crystal	case	functional	ε(+1/0) − Ev [eV]	pressure derivative of the (+1/0) level position above the valence-band maximum [meV/GPa]	pressure coefficient of the energy separation from the (+1/0) level up to the CBM [meV/GPa]
gallium arsenide	As_Ga-Mg_Ga, ground-state configuration in each charge state	HSE06 hybrid DFT	0.71	16	101